Calculated properties

[TASK] V_O defect in the interface region of a-Y2O3 on a-SiO2, 1.3 Å from interface 1 in a-SiO2, coordinated by 2 Si and 1 Y (remark: one site in one model; shallow levels aren't counted; includes a wider rearrangement of the stack): q(EF = E_VBM), a-Y2O3 = 2 e, defect charge state with the Fermi level at the conduction band edge of amorphous Y2O3 = 0.00 e